{"formula": "clean (111) surface of copper", "case": "surface Cu atom (bonded to 9 Cu, and to Cl and Ta of the adsorbate; 0.1 Å above the adsorbate-free surface's top heavy atom) beside intact adsorbed TaCl5, at a coverage of 1.14/nm²", "xc": "r2SCAN+rVV10", "shortest Cu-Cu bond distance [Å]": 2.53, "d_max(Cu–Cu) [Å]": 2.59, "copper–chlorine bond distance to the adsorbate [Å]": 2.39, "copper–tantalum bond distance to the adsorbate [Å]": 2.97}